With DFT (r2SCAN), we obtain for Sc12SbAsSe10 [C2/m] an average distance from As to its 6 nearest neighbors of 2.656 Å and an average distance from Sb to its 6 nearest neighbors of 2.842 Å. With DFT (PBEsol), we obtain for V$_{Ca}^{0}$ in rhombohedral calcium fluorotitanate (CaTiF$_{6}$) [R-3] (32-atom host supercell, chemical potentials taken from the elemental phases) a formation energy E$_{f}$ of 14.87 eV. With MS1, we obtain for the (001) facet of cubic RhBiSe (rhodium bismuth selenide) [P2$_{1}$3] (d$_{slab}$ = 9.4 Å) an E$_{vac}$ − E$_{CBM}$ of 4.56 eV. Calculations on Al$_{Ni}$ in L12 PtNi$_{3}$ (1-in-24 replacement) with DFT (PBEsol) yield a ΔE$_{sub}$ of -1.94 eV. With TM, we obtain for Co$_{i}^{0}$ in monoclinic CoTeBr [C2/m] (36-atom host supercell, chemical potentials taken from the elemental phases) (remark: doubtful: it includes the strain energy of another functional's geometry) a formation energy E$_{f}$ of 1.50 eV. Calculations on Gd$_{Ru}$ in elemental ruthenium (Ru) (1-in-36 replacement) with DFT (PBEsol) yield a unit cell dimension a of 2.707 Å, a cell parameter along the c axis of 4.282 Å, a mean dopant-site bond length (CN = 12) of 2.763 Å and a relative change in volume per atom of 2.006 %. Calculations on orthorhombic Eu$_{2}$CoRu$_{3}$Si$_{4}$ (europium cobalt ruthenium silicide) [C222] with DFT (PBEsol) yield a volume per atom of 16.4 Å^3/atom. Calculations on the (001) facet of orthorhombic intermetallic Sc$_{6}$MnGa$_{5}$ [Immm] (d$_{slab}$ = 6.9 Å) with DFT (r2SCAN) yield a surface energy σ of 1.34 J/m2. With SOGGA, we obtain for tetragonal UFe2Si2 (100) [I4/mmm] (thickness t = 3.9 Å) a surface energy σ of 2.21 J/m2. With DFT-LDA, we obtain for As substituting for Ge (4-fold site) in Sr2Ir4InGe3 [C222] (1 in 9) (remark: doubtful: it includes the strain energy of another functional's geometry) a ΔE$_{sub}$ of 0.17 eV. With hybrid DFT (HSE06), we obtain for V$_{La}^{0}$ (next to 2 As and 4 Se) in tetragonal La$_{2}$AsSe [P4/mmm] (32-atom supercell) a N(E) within ~0.4 eV of E$_{F}$ of 0.262 states/eV per atom. Calculations on Ag$_{Cu}$ (site 2 of 5) in orthorhombic intermetallic SrZrCu$_{10}$ [Pmmm] (1-in-20 replacement) with optB88-vdW yield a N(E) within ~0.4 eV of E$_{F}$ of 0.542 states/eV per atom.